- wurtzite GaN (space group P6_3mc, hexagonal), manganese-on-gallium substitution paired with a phosphorus-on-nitrogen substitution, charge +2, spin 1, about C3v symmetry, nucleus: Ga with 4 N at 1.91 to 2.02 Å, 2.96 Å from the atom with the most spin, mean of 3 alike: DD-PBE0 on HSE06 geometries (remark: the isotropic part lacks core polarization) isotropic ⁶⁹Ga hyperfine coupling a 29.5 MHz, axial ⁶⁹Ga hyperfine coupling b (A∥ = a + 2b) 2.71 MHz
- β-Ga2O3 (space group C2/m, monoclinic), molybdenum-on-gallium substitution, charge +2, spin 1/2, on the Ga site with 6 O at a mean 2.00 Å, about Cs symmetry, nucleus: Ga with 4 O at 1.82 to 1.91 Å, 3.52 Å from the atom with the most spin, mean of 2 alike: PBEsol on HSE06 geometries (remark: the isotropic part lacks core polarization) isotropic ⁶⁹Ga hyperfine coupling a 12.5 MHz, axial ⁶⁹Ga hyperfine coupling b (A∥ = a + 2b) 0.85 MHz
- zincblende GaAs, palladium-on-gallium substitution, charge -1, spin 1, about C3v symmetry, nucleus: Ga with 4 As at 2.41 to 2.47 Å, 3.95 Å from the atom with the most spin, mean of 3 alike: HSE06 (remark: the ground state is unsure; sensitive to the k-mesh; the isotropic part lacks core polarization) isotropic ⁶⁹Ga hyperfine coupling a 27.5 MHz, axial ⁶⁹Ga hyperfine coupling b (A∥ = a + 2b) 2.05 MHz